First-principles data

When 4H-Ge (space group #194) (+2.4% equibiaxial strain in (11-20)) is calculated with r2SCAN meta-GGA, the total energy per atom referenced to zero strain is 12.90 meV/atom and the half-trace of the in-plane stress tensor (compression negative) is 3.594 GPa.
We ran rev-vdW-DF2 on triclinic Hf2SnSTeSe4 (space group #1) (remark: doubtful: it includes the strain energy of another functional's geometry) and found that its ΔHf is -0.97 eV/atom.